Computed values

HSE06 run on Sr3CuTa2O9 (C2/m) finished: electronic part of the relative permittivity (εel) = 4.12, refr. index = 2.03, refractive index anisotropy (Δn) = 0.028, electronic zero-frequency reflectivity R(0) = 0.115, clamped-ion polarisability = 23.5 Å³ per formula unit
HSE06 run on monoclinic NiMnP2O7 (C2, No. 5) finished: electronic part of the relative permittivity (εel) = 3.01, refr. index = 1.74, refractive index anisotropy (Δn) = 0.022, electronic zero-frequency reflectivity R(0) = 0.072, clamped-ion polarisability = 11.5 Å³ per formula unit
r2SCAN+U and HSE06 run on Sr2CrNbO6 (C2/m) finished: electronic part of the relative permittivity (εel) = 4.70, lattice contribution to the permittivity ε_latt = 18.5, refr. index = 2.17, refractive index anisotropy (Δn) = 0.010, electronic zero-frequency reflectivity R(0) = 0.136, clamped-ion polarisability = 16.2 Å³ per formula unit
HSE06 run on tetragonal ScNbSi2O8 (I-4m2, No. 119) finished: electronic part of the relative permittivity (εel) = 4.05, refr. index = 2.01, refractive index anisotropy (Δn) = 0.071, electronic zero-frequency reflectivity R(0) = 0.113, clamped-ion polarisability = 15.0 Å³ per formula unit
HSE06 run on rhombohedral Ce(HCO2)3 (R3m, No. 160) finished: electronic part of the relative permittivity (εel) = 2.86, refr. index = 1.69, refractive index anisotropy (Δn) = 0.015, electronic zero-frequency reflectivity R(0) = 0.066, clamped-ion polarisability = 12.4 Å³ per formula unit
r2SCAN+U and HSE06 run on monoclinic NiTi2O5 (C2/c, No. 15) finished: electronic part of the relative permittivity (εel) = 5.25, lattice contribution to the permittivity ε_latt = 23.0, refr. index = 2.29, refractive index anisotropy (Δn) = 0.102, electronic zero-frequency reflectivity R(0) = 0.154, clamped-ion polarisability = 11.7 Å³ per formula unit
r2SCAN run on sodalite-type Li4Be3(PO4)3Br finished: electronic part of the relative permittivity (εel) = 2.47, lattice contribution to the permittivity ε_latt = 2.61, refr. index = 1.57, refractive index anisotropy (Δn) = 0.000, electronic zero-frequency reflectivity R(0) = 0.049, clamped-ion polarisability = 20.6 Å³ per formula unit
HSE06 run on rhombohedral CuAlF6 (R-3, No. 148) finished: electronic part of the relative permittivity (εel) = 2.74, refr. index = 1.66, refractive index anisotropy (Δn) = 0.029, electronic zero-frequency reflectivity R(0) = 0.061, clamped-ion polarisability = 7.45 Å³ per formula unit
HSE06 run on 15R-ZnS (R3m, No. 160) finished: electronic part of the relative permittivity (εel) = 5.12, refr. index = 2.26, refractive index anisotropy (Δn) = 0.019, electronic zero-frequency reflectivity R(0) = 0.150, clamped-ion polarisability = 5.41 Å³ per formula unit [measured: ZnS (phase not stated): electronic permittivity = 5.2 (optical dielectric constant), refractive index = 2.36 (optical region); ZnS (wurtzite, P63mc): size of the birefringence = 0.02]
HSE06 run on AgInF4 (P21/c) finished: electronic part of the relative permittivity (εel) = 2.44, refr. index = 1.56, refractive index anisotropy (Δn) = 0.029, electronic zero-frequency reflectivity R(0) = 0.048, clamped-ion polarisability = 6.81 Å³ per formula unit
r2SCAN+U and HSE06 run on cubic K3CrF6 (Fm-3m, No. 225) (remark: has imaginary modes) finished: electronic part of the relative permittivity (εel) = 1.99, refr. index = 1.41, refractive index anisotropy (Δn) = 0.000, electronic zero-frequency reflectivity R(0) = 0.029, clamped-ion polarisability = 9.84 Å³ per formula unit, maximum polar LO phonon wavenumber = 615 cm^-1
HSE06 run on Bi3ScO6 (R-3) finished: electronic part of the relative permittivity (εel) = 5.06, refr. index = 2.25, refractive index anisotropy (Δn) = 0.086, electronic zero-frequency reflectivity R(0) = 0.148, clamped-ion polarisability = 22.0 Å³ per formula unit
r2SCAN run on GaTa2F11 (Ibam) (remark: has imaginary modes) finished: electronic part of the relative permittivity (εel) = 2.36, refr. index = 1.54, refractive index anisotropy (Δn) = 0.040, electronic zero-frequency reflectivity R(0) = 0.045, clamped-ion polarisability = 17.6 Å³ per formula unit, maximum polar LO phonon wavenumber = 701 cm^-1
r2SCAN and r2SCAN+rVV10 run on monoclinic Cu2Al2Te3Se (C2, No. 5) finished: electronic part of the relative permittivity (εel) = 8.25, lattice contribution to the permittivity ε_latt = 1.64, refr. index = 2.87, refractive index anisotropy (Δn) = 0.019, electronic zero-frequency reflectivity R(0) = 0.234, clamped-ion polarisability = 34.5 Å³ per formula unit
HSE06 run on Li2C5O5·2H2O (C2/c) finished: electronic part of the relative permittivity (εel) = 2.90, refr. index = 1.70, refractive index anisotropy (Δn) = 0.340, electronic zero-frequency reflectivity R(0) = 0.068, clamped-ion polarisability = 16.0 Å³ per formula unit
HSE06 run on monoclinic InSeS (P2_1/c, No. 14) finished: electronic part of the relative permittivity (εel) = 6.88, refr. index = 2.62, refractive index anisotropy (Δn) = 0.123, electronic zero-frequency reflectivity R(0) = 0.201, clamped-ion polarisability = 12.2 Å³ per formula unit
r2SCAN run on Ba2SrMoO6 (C2/m) finished: electronic part of the relative permittivity (εel) = 4.36, lattice contribution to the permittivity ε_latt = 24.6, refr. index = 2.09, refractive index anisotropy (Δn) = 0.006, electronic zero-frequency reflectivity R(0) = 0.124, clamped-ion polarisability = 19.9 Å³ per formula unit
HSE06 run on triclinic C6H12MnN8O4 (P-1, No. 2) finished: electronic part of the relative permittivity (εel) = 3.05, refr. index = 1.75, refractive index anisotropy (Δn) = 0.355, electronic zero-frequency reflectivity R(0) = 0.074, clamped-ion polarisability = 28.7 Å³ per formula unit
HSE06 run on La2Sn2O7 pyrochlore finished: electronic part of the relative permittivity (εel) = 3.98, refr. index = 1.99, refractive index anisotropy (Δn) = 0.000, electronic zero-frequency reflectivity R(0) = 0.110, clamped-ion polarisability = 18.4 Å³ per formula unit
r2SCAN and HSE06 run on Cu2ScO4 (C2/c) finished: electronic part of the relative permittivity (εel) = 6.40, lattice contribution to the permittivity ε_latt = 8.01, refr. index = 2.53, refractive index anisotropy (Δn) = 0.528, electronic zero-frequency reflectivity R(0) = 0.188, clamped-ion polarisability = 10.6 Å³ per formula unit
HSE06 run on quadruple perovskite CaCu3Mn4O12 finished: electronic part of the relative permittivity (εel) = 7.93, refr. index = 2.82, refractive index anisotropy (Δn) = 0.000, electronic zero-frequency reflectivity R(0) = 0.227, clamped-ion polarisability = 31.1 Å³ per formula unit
PBEsol+U run on rhombohedral NiPtF6 (R-3, No. 148) finished: electronic part of the relative permittivity (εel) = 3.24, lattice contribution to the permittivity ε_latt = 1.79, refr. index = 1.80, refractive index anisotropy (Δn) = 0.048, electronic zero-frequency reflectivity R(0) = 0.082, clamped-ion polarisability = 9.89 Å³ per formula unit
HSE06 run on FeSi-type RuSi (P213) finished: electronic part of the relative permittivity (εel) = 19.8, refr. index = 4.46, refractive index anisotropy (Δn) = 0.000, electronic zero-frequency reflectivity R(0) = 0.401, clamped-ion polarisability = 5.36 Å³ per formula unit
r2SCAN+U and HSE06 run on CaCu3Fe2Sb2O12 (Pn-3) finished: electronic part of the relative permittivity (εel) = 4.82, lattice contribution to the permittivity ε_latt = 13.1, refr. index = 2.20, refractive index anisotropy (Δn) = 0.000, electronic zero-frequency reflectivity R(0) = 0.140, clamped-ion polarisability = 28.3 Å³ per formula unit
r2SCAN and r2SCAN+rVV10 run on triclinic BaGa2SiSe6 (P1, No. 1) finished: electronic part of the relative permittivity (εel) = 6.23, lattice contribution to the permittivity ε_latt = 6.53, refr. index = 2.50, refractive index anisotropy (Δn) = 0.092, electronic zero-frequency reflectivity R(0) = 0.183, clamped-ion polarisability = 39.7 Å³ per formula unit
HSE06 run on Pb2(BO3)F (P63/m) finished: electronic part of the relative permittivity (εel) = 3.78, refr. index = 1.94, refractive index anisotropy (Δn) = 0.111, electronic zero-frequency reflectivity R(0) = 0.103, clamped-ion polarisability = 12.9 Å³ per formula unit
r2SCAN and r2SCAN+rVV10 run on Ca5MgSe6 (C2/m) finished: electronic part of the relative permittivity (εel) = 5.24, lattice contribution to the permittivity ε_latt = 7.18, refr. index = 2.29, refractive index anisotropy (Δn) = 0.001, electronic zero-frequency reflectivity R(0) = 0.153, clamped-ion polarisability = 41.7 Å³ per formula unit
HSE06 run on rhombohedral BiMg2MnO6 (R3, No. 146) finished: electronic part of the relative permittivity (εel) = 6.72, refr. index = 2.59, refractive index anisotropy (Δn) = 0.065, electronic zero-frequency reflectivity R(0) = 0.196, clamped-ion polarisability = 17.3 Å³ per formula unit
HSE06 run on trigonal Cs2CeCl6 (P-3m1, No. 164) finished: electronic part of the relative permittivity (εel) = 2.99, refr. index = 1.73, refractive index anisotropy (Δn) = 0.036, electronic zero-frequency reflectivity R(0) = 0.072, clamped-ion polarisability = 27.2 Å³ per formula unit
r2SCAN+U and HSE06 run on Mg2CoNb2O8 (C2/c) finished: electronic part of the relative permittivity (εel) = 4.14, lattice contribution to the permittivity ε_latt = 11.6, refr. index = 2.03, refractive index anisotropy (Δn) = 0.079, electronic zero-frequency reflectivity R(0) = 0.116, clamped-ion polarisability = 17.6 Å³ per formula unit
r2SCAN and r2SCAN+rVV10 run on monoclinic Cs2UO2Cl4 (C2/m, No. 12) finished: electronic part of the relative permittivity (εel) = 2.87, lattice contribution to the permittivity ε_latt = 2.78, refr. index = 1.69, refractive index anisotropy (Δn) = 0.117, electronic zero-frequency reflectivity R(0) = 0.066, clamped-ion polarisability = 23.4 Å³ per formula unit [measured: refractive index = 1.674 (at 589 nm, middle principal value)]
r2SCAN run on tetragonal La2HfN2S2 (I4/mmm, No. 139) finished: electronic part of the relative permittivity (εel) = 8.01, refr. index = 2.83, refractive index anisotropy (Δn) = 0.079, electronic zero-frequency reflectivity R(0) = 0.228, clamped-ion polarisability = 22.2 Å³ per formula unit, maximum polar LO phonon wavenumber = 663 cm^-1